HSE06 gives monoclinic Pb₂SrRb₂Se₄ [C2/m] a computed lowest direct band-gap energy E_dir of 1.677 eV.
r2SCAN0 predicts that tetragonal Cu₂SrO₄ [I4₁/a] has a computed lowest direct band-gap energy E_dir of 3.282 eV.